{"formula": "amorphous indium gallium oxide with an atomic In:Ga ratio of 1:5", "case": "O atom (bonded to 2 In and 2 Ga; 3.27 Å from the defect) at interstitial H (charge +1; as a hydroxyl; nearest metals Ga at 2.3 Å, Ga at 2.5 Å, In at 2.5 Å, Ga at 2.6 Å and Ga at 3.0 Å)", "xc": "r2SCAN", "remark": "not checked against measurements; a learned potential made the glass; without the cell's charged background, about 0.2 eV higher per unit of positive charge; with the core hole its sign may differ", "initial-state O 1s core-level shift (CLS) from the mean O binding energy in the defect-free film [eV]": -0.11, "ΔEB(O 1s, initial state) with respect to the same site in the defect-free cell [eV]": 0.02}
{"formula": "dissociation of adsorbed SiH₃N(CH₃)₂ into adsorbed SiH₂N(CH₃)₂ and H on Ni/Si-terminated NiSi(111) with 7.8 preadsorbed Ni atoms per nm²", "case": "1.16 nm² cell", "xc": "r2SCAN+rVV10//rev-vdW-DF2", "remark": "the same calculation in rev-vdW-DF2 missed its lab check on clean surfaces' barriers; the clean surface's value is doubtful; it binds differently on the clean surface", "ΔΔE_TS (covered − clean, each vs. gas phase) [eV]": -1.47}
{"formula": "monoclinic HfO₂", "sg": "P2₁/c", "case": "pair made of a Ba dopant on a Hf site and a Sr dopant on a Hf site, in its lowest form at each charge", "xc": "HSE06", "remark": "not checked against measurements", "Ω_rel for q = -2 with EF at the valence-band maximum [Å^3]": 28.8, "relaxation volume in charge state -2 with the Fermi level at the conduction band minimum [Å^3]": 28.7, "strain derivative of the defect formation energy, dE_f/dε, for biaxial tension in the (001) plane, q = -2, EF at the VBM [meV/%]": -602, "dE_f/dε (uniaxial stress ∥ [100], tensile ε > 0, q = -2, EF = E_VBM) [meV/%]": -303}
{"formula": "gas-phase dissociative electron attachment e⁻ + CoCp(CO)(OH2) → Co(CO)(OH2)⁻ + Cp", "xc": "ωB97M-V//ωB97X-D3(BJ)", "remark": "not checked against measurements; a ground state's spin is unsure; spin-contaminated", "0 K thermochemical threshold energy [eV]": 2.86}
{"formula": "elementary step Al(CH₃)Cl₂* + * → Al(CH₃)Cl* + Cl* on Rh(100)", "xc": "RPBE//rev-vdW-DF2", "activation energy from the adsorbed reactant [eV]": 0.13, "transition-state level on the energy profile, with the gas-phase reactant as zero [eV]": -0.96}
{"formula": "zircon-type HfSiO₄", "case": "pair made of an Al dopant on a Si site and an Y dopant on a Hf site, charge -1, spin 1/2, about Cs symmetry, nucleus: Al with 4 O at 1.70 to 1.79 Å, part of the defect, 1.79 Å from the atom with the most spin", "xc": "DD-PBE0 on HSE06 geometries", "remark": "the sign means little, as η is near 1", "e²qQ/h of ²⁷Al [MHz]": -13.6}
{"formula": "amorphous oxide with a metal composition of In:Ga:Zn = 1:3:6", "case": "O atom (neighbours Ga at 1.83 Å (which has 4 O), Ga at 1.85 Å (4 O), Zn at 2.36 Å (5 O)), defect-free, quenched sample 5, 1 eV broadening, energy scale calibrated to ZnO's measured peak", "xc": "LAK with a full core hole on r2SCAN geometries", "remark": "not checked against measurements; a learned potential made the glass", "O K-edge absorption intensity at the top of peak 1 of 3 (as a cross section) [Mb]": 1.23, "O K-edge XANES peak height (absolute cross section, 2nd of 3 peaks) [Mb]": 0.48, "O K-edge XANES intensity at the top of peak 3 of 3 (as a cross section) [Mb]": 0.39}
{"formula": "surface step Al(CH₃)₂Cl(ads) → Al(CH₃)Cl(ads) + CH₃(ads) on Al/Ni-terminated NiAl(110) with a preadsorbed CO coverage of 8.5 nm⁻²", "case": "0.94 nm² cell", "xc": "harmonic transition-state theory on rev-vdW-DF2", "remark": "this method missed its lab check on clean surfaces' barriers; the barrier may be too high, as the path starts above the reactants' lowest state; may be too fast, as any rise to the separated fragments isn't counted", "lg(k_fwd/s⁻¹) at 200 °C": 4.4, "lg(k_fwd/s⁻¹) at 300 °C": 5.8, "lg(k_fwd/s⁻¹) at 400 °C": 6.7}
{"formula": "hydroxylated m-ZrO₂(001) slab with 7.5 bridge-bonded OH per nm² of surface", "case": "C atom (in C8H26HfN4; bonded to 3 H and N; one of 8 alike) of reacted Hf(NMe2)4 (turned into C8H26HfN4 (with H2 from the slab, on O)), coverage 0.93 per nm²", "xc": "PBEsol ΔSCF on r2SCAN+rVV10 geometries", "remark": "its lab check passed, but had no case like this; other products may be lower", "binding energy Eb of the carbon 1s level with respect to the vacuum level of the surface without adsorbates (calibrated to one measured line) [eV]": 290.78}
{"formula": "Si₀.₇₅Ge₀.₂₅(001)/SiO₂ interface with Si₀.₇₅Ge₀.₂₅ pseudomorphically strained to Si", "case": "Si dangling bond (backed by two Si and one Ge, a model of the Pb1 centre) with added NH2 near the interface, 1.0 Å into the Si0.75Ge0.25 from interface 1", "xc": "HISS", "remark": "one site in one model; the site was built around H, so may be tight; a lower structure may be missing; the passivant also bonds to other atoms; its depth differs with its charge; not checked against measurements", "passivation ΔE referenced to molecular N₂ and H₂, midgap Fermi level of Si₀.₇₅Ge₀.₂₅, negative if exothermic [eV]": -2.35, "passivation reaction energy (negative if exothermic) from NH₃, releasing 1/2 H₂, Fermi level at mid-gap of Si₀.₇₅Ge₀.₂₅ [eV]": -1.13}
{"formula": "wurtzite AlN", "sg": "P63mc", "case": "Ca on Al's site next to Mg on Al's site, charge -1, spin 1/2, about Cs symmetry", "xc": "DD-PBE0 on HSE06 geometries", "summed spin population Σρ(Al) [electrons]": 0.00, "summed spin population Σρ(Ca) [electrons]": 0.05, "summed spin population Σρ(Mg) [electrons]": 0.00, "summed spin population Σρ(N) [electrons]": 0.95}
{"formula": "gaseous VC12H28O4 in the saturated vapor over solid V2(OiPr)8", "case": "molecular crystal, space group P-1, 1 formula unit per primitive cell", "xc": "rev-vdW-DF2", "remark": "this method missed its lab check on differences between like compounds; melting and decomposition are ignored; this method overstates metal-organics' vapor pressures, on average over tenfold; this functional's sublimation energies depend on the pseudopotentials", "molar fraction at a saturation vapour pressure of 1 Torr": 1}
{"formula": "hydroxylated cubic bixbyite In₂O₃(111) (3.4 bridging OH/nm²)", "case": "O atom (in C5HF6O2; bonded to C, and to In of the surface; accepting an H bond from O; one of 2 alike) of reacted hexafluoroacetylacetone (enol) (split into C5HF6O2 (on In) and H (on O)), coverage 0.56 per nm²", "xc": "r2SCAN+rVV10", "remark": "other products may be lower", "bond distance R(O–C) [Å]": 1.25, "interatomic distance of the O-In bond (adsorbate to substrate) [Å]": 2.32, "r(H···A) as hydrogen-bond acceptor from O–H [Å]": 2.09, "vertical position with respect to the top non-H surface atom prior to adsorption [Å]": 0.8}
{"formula": "the reaction HI* → H* + I* on Ir(111) precovered with 13.6 F per nm²", "case": "1.03 nm² cell", "xc": "RPBE//rev-vdW-DF2", "reverse barrier referenced to the products adsorbed separately [eV]": 0.72}
{"formula": "reaction Ti(CH2)* → Ti* + CH2* on Si/Ti-terminated C54-TiSi2(131) (axes a < b < c)", "xc": "harmonic transition-state theory on r2SCAN+rVV10//rev-vdW-DF2", "remark": "the same calculation in rev-vdW-DF2 missed its lab check on barriers", "lg(k_fwd/s⁻¹) at 200 °C": 6.7, "lg(k_fwd/s⁻¹) at 300 °C": 7.8, "lg(k_fwd/s⁻¹) at 400 °C": 8.6, "common logarithm of the rate constant of the back reaction in s⁻¹ per site, at 300 °C and unit coverages": 7.1}
{"formula": "TaN", "sg": "P-6m2", "case": "Bi dopant on a N site, rich limits set by the pure elements or spontaneous vacancies, ignoring other compounds", "xc": "optB86b-vdW on r2SCAN geometries", "remark": "not checked against measurements", "solution energy of Bi under Ta-rich conditions, relative to bulk Bi [eV]": 11.04, "solution energy of Bi under N-rich conditions, relative to bulk Bi [eV]": 13.71}